formula & system & theory & remark & result \\
\hline
a free-standing (110) film of 8 cation layers cut from monoclinic (P21/c) ZrO2 & with 3 H2O taken up on each face per 39 Å² cell & one-shot HSE06 on r2SCAN+rVV10 orbitals and geometries & the same calculation in r2SCAN+rVV10 missed its lab check & surface energy (mean of both faces, relative to the crystal and free H2O at 0 K) -0.20 J/m2; energy change from the bare film (per H2O taken up, negative if favorable) -1.261 eV \\
a free-standing (110) film of 6 cation layers cut from tetragonal (P42/nmc) HfO2 & indexed on a 3.6 × 3.6 × 5.2 Å cell, at -3% biaxial strain, bare & r2SCAN on r2SCAN+rVV10 geometries & not checked against measurements; it may have no barrier to the lower form; only metastable & surface energy (mean of both faces, relative to the equally strained crystal) 1.75 J/m2; energy relative to the bulk monoclinic (P21/c) phase without strain 707.5 meV per cation; magnitude of the difference between its faces' vacuum levels 0.00 eV \\